Computed values

Compound & Case & Method & Remark & Result \\
\hline
atomistic model 2 of SiO$_2$ on the (111) surface of silicon & Si dangling bond (backed by three Si, a centre of the Pb family) (charge -1; 0.6 Å into the Si from the interface; nearest its centre are Si at 0.0 Å, Si at 2.4 Å and Si at 2.4 Å) in a stack & PBEsol on HSE06 geometries & atoms' shifts narrowly missed their lab check; one small model of the interface & initial-state ΔBE(O 1s) due to the defect (single atom, lower ΔBE of 2 site types 3.9 Å from defect center) -0.42 eV; defect-induced O 1s XPS binding energy shift in the initial-state approximation for the one atom of the higher-valued of 2 types located 3.9 Å from the center of the defect -0.34 eV; initial-state contribution to the defect-induced Si 2p binding-energy shift of an atom 3.9 Å from the defect's center -0.38 eV; initial-state ΔBE(O 1s) due to the defect (avg. of 2 atoms, 4.0 Å from defect center) -0.33 eV \\
atomistic model 2 of the all-amorphous SiO$_2$-on-InGaZnO$_4$ stack & N on O's site with added H (charge +6; 0.2 Å into the amorphous InGaZnO4 from the interface; nearest its centre are O at 1.4 Å, O at 1.9 Å and N at 1.9 Å) in a stack & PBEsol on HSE06 geometries & atoms' shifts narrowly missed their lab check; one small model of the interface; includes a wider rearrangement of the stack; an unsure alignment & initial-state contribution to the defect-induced O 1s binding-energy shift of an atom 3.8 Å from the defect's center 1.12 eV; initial-state contribution to the defect-induced In 3d binding-energy shift of an atom 4.2 Å from the defect's center 1.26 eV; initial-state contribution to the defect-induced Si 2p binding-energy shift of an atom 4.4 Å from the defect's center 1.49 eV; initial-state contribution to the defect-induced O 1s binding-energy shift of an atom 4.5 Å from the defect's center 1.59 eV \\